Simulation summary

r²SCAN gives Y2Ge3N4 [P2_1, No. 4] a net magnetization of 0.0 μB per atom.
the RPA on a reaction (on r²SCAN's orbitals) gives RhLi4H4 [I4/m, No. 87] (reaction: uptake_Li) an energy given off on taking up solid Li by the RPA of 0.38 eV per Li atom.
r²SCAN predicts that V2FeS4 [C2/m, No. 12] has a ρ of 4.08 g/cm³, an energy relative to the most stable decomposition products of 27 meV atom⁻¹, a crystal binding energy relative to isolated atoms of 4.70 eV per atom and a N(E_F) of 0.11 per eV per atom.
diffusion Monte Carlo on cohesion (with LDA's fixed nodes) predicts that AlPSe2S2 [P222, No. 16] has a DMC atomization energy per atom of 3.57 eV per atom.
r²SCAN+rVV10 gives MoAl2GaTe6 [P1, No. 1] a mean atomic volume of 30 A^3/atom.
diffusion Monte Carlo on cohesion (with LDA's fixed nodes, against r²SCAN) predicts that orthorhombic potassium cyanide [Pmmn, No. 59] has a cohesive energy correction ΔE_coh from diffusion quantum Monte Carlo of 0.03 eV per atom.
r²SCAN+U+rVV10 predicts that Ni3Ti5Cl24 [P-31m] has a ΔH_f of -1.5 eV per atom.
HSE gives Ga3AuO6 [P2/m, No. 10] a calculated minimum direct energy gap of 3.26 eV and a ρ of 6.47 g/cm³.
r²SCAN+U+rVV10 gives TlFeI3 [Pnma] a net magnetization of 0.0 μB per atom.
HSE gives TiCa2GeO6 [P2_1/c, No. 14] a calculated VBM–CBM gap of 4.8 eV.
the learned potential PET-MAD, at its own relaxed structure and not DFT's predicts that InLa2N3 [Cmc2_1, No. 36] has a MLIP-relaxed volume of 19.05 A^3/atom, a formation energy from a machine learning potential at its own optimized geometries of -1.021 eV per atom and a MLIP energy above competing phases (MLIP-relaxed structures) of 90 meV atom⁻¹.
r²SCAN gives Co2Sn5 [C2/c] a ΔH_f of 0.2 eV per atom.